Calculated properties

[r2SCAN meta-GGA] intermetallic CaNbVIr2 in I-4m2, no. 119: number of 4d electrons per niobium atom in filled states = 4.4, occupied Nb 4d band center relative to the Fermi level = -3.00 eV, number of 3d electrons per vanadium atom in filled states = 3.9, occupied V 3d band center relative to the Fermi level = -2.20 eV, number of 5d electrons per iridium atom in filled states = 8.0, occupied Ir 5d band center relative to the Fermi level = -3.66 eV
[r2SCAN meta-GGA] intermetallic Sc5HfGa3 in P63/mcm, no. 193: number of 4p electrons per gallium atom in filled states = 2.8, occupied Ga 4p band center relative to the Fermi level = -2.02 eV
[r2SCAN meta-GGA] intermetallic Mg5Rh4In in P4/mmm, no. 123: number of 4d electrons per rhodium atom in filled states = 8.9, occupied Rh 4d band center relative to the Fermi level = -1.80 eV, number of 5s electrons per indium atom in filled states = 1.4, occupied In 5s band center relative to the Fermi level = -5.54 eV, number of 5p electrons per indium atom in filled states = 2.7, occupied In 5p band center relative to the Fermi level = -3.09 eV
[r2SCAN meta-GGA] NO2SrW in P1, no. 1: number of 5d electrons per tungsten atom in filled states = 3.6, occupied W 5d band center relative to the Fermi level = -5.45 eV, number of 2p electrons per oxygen atom in filled states = 5.1, occupied O 2p band center relative to the Fermi level = -5.77 eV, number of 2p electrons per nitrogen atom in filled states = 4.2, occupied N 2p band center relative to the Fermi level = -4.76 eV
[r2SCAN+rVV10] NaLa6OsI12 in R-3: number of 5d electrons per lanthanum atom in filled states = 1.9, number of 4f electrons per lanthanum atom in filled states = 0.2, occupied La 4f band centre relative to the VBM = -2.17 eV, number of 5d electrons per osmium atom in filled states = 6.9, occupied Os 5d band centre relative to the VBM = -1.80 eV, number of 5p electrons per iodine atom in filled states = 5.3
[r2SCAN meta-GGA] intermetallic TiCoNiSn in F-43m, no. 216: number of 5s electrons per tin atom in filled states = 1.4, occupied Sn 5s band center relative to the Fermi level = -9.24 eV, number of 5p electrons per tin atom in filled states = 3.3, occupied Sn 5p band center relative to the Fermi level = -4.44 eV
[r2SCAN meta-GGA] RbOsIrP2 in I-4m2: number of 4p electrons per rubidium atom in filled states = 6.0, occupied Rb 4p band center relative to the Fermi level = -11.99 eV, number of 5d electrons per osmium atom in filled states = 7.2, occupied Os 5d band center relative to the Fermi level = -2.98 eV, number of 5d electrons per iridium atom in filled states = 8.0, occupied Ir 5d band center relative to the Fermi level = -3.58 eV
[r2SCAN meta-GGA] zirconium rhodium tin antimonide Zr10RhSnSb4 in I422, no. 97: number of 4d electrons per zirconium atom in filled states = 3.2, occupied Zr 4d band center relative to the Fermi level = -1.69 eV, number of 4d electrons per rhodium atom in filled states = 8.2, occupied Rh 4d band center relative to the Fermi level = -2.77 eV, number of 5s electrons per tin atom in filled states = 1.3, occupied Sn 5s band center relative to the Fermi level = -8.34 eV
[r2SCAN meta-GGA] LaPd2In2 in P21/m: number of 5s electrons per indium atom in filled states = 1.2, occupied In 5s band center relative to the Fermi level = -5.76 eV, number of 5p electrons per indium atom in filled states = 2.0, occupied In 5p band center relative to the Fermi level = -2.43 eV
[r2SCAN+U] Fe2GeO5 in P-1, no. 2: number of 3d electrons per iron atom in filled states = 5.6, occupied Fe 3d band centre relative to the VBM = -5.95 eV, number of 4s electrons per germanium atom in filled states = 0.5, occupied Ge 4s band centre relative to the VBM = -7.90 eV, number of 4p electrons per germanium atom in filled states = 0.9, occupied Ge 4p band centre relative to the VBM = -4.72 eV
[r2SCAN+rVV10] ClIPtTe in P21/m, no. 11: number of 5p electrons per iodine atom in filled states = 5.0, occupied I 5p band centre relative to the VBM = -3.56 eV, number of 3p electrons per chlorine atom in filled states = 5.5, occupied Cl 3p band centre relative to the VBM = -2.53 eV
[r2SCAN meta-GGA] aluminum boride Al3B28 in P1, no. 1: number of 3p electrons per aluminum atom in filled states = 1.2, occupied Al 3p band center relative to the Fermi level = -8.22 eV, number of 2p electrons per boron atom in filled states = 2.4, occupied B 2p band center relative to the Fermi level = -6.08 eV
[r2SCAN meta-GGA] intermetallic Ca3La2Sn4 in P21/c, no. 14: number of 5p electrons per tin atom in filled states = 3.5, occupied Sn 5p band centre relative to the VBM = -1.67 eV
[r2SCAN meta-GGA] Ag2LiPSe4 in I-4, no. 82: number of 4d electrons per silver atom in filled states = 9.9, occupied Ag 4d band centre relative to the VBM = -3.24 eV, number of 3p electrons per phosphorus atom in filled states = 2.9, number of 4p electrons per selenium atom in filled states = 4.7, occupied Se 4p band centre relative to the VBM = -2.68 eV
[r2SCAN+rVV10] Cl6HfTe6 in Pbcm, no. 57: number of 5d electrons per hafnium atom in filled states = 2.4, number of 5s electrons per tellurium atom in filled states = 1.9, occupied Te 5s band centre relative to the VBM = -10.98 eV, number of 5p electrons per tellurium atom in filled states = 3.8, occupied Te 5p band centre relative to the VBM = -2.72 eV, number of 3p electrons per chlorine atom in filled states = 5.5
[r2SCAN meta-GGA] intermetallic Sc4Ni2RhIn in R-3m, no. 166: number of 3d electrons per scandium atom in filled states = 1.9, occupied Sc 3d band center relative to the Fermi level = -2.09 eV, number of 3d electrons per nickel atom in filled states = 8.8, occupied Ni 3d band center relative to the Fermi level = -1.93 eV, number of 4d electrons per rhodium atom in filled states = 8.4, occupied Rh 4d band center relative to the Fermi level = -2.95 eV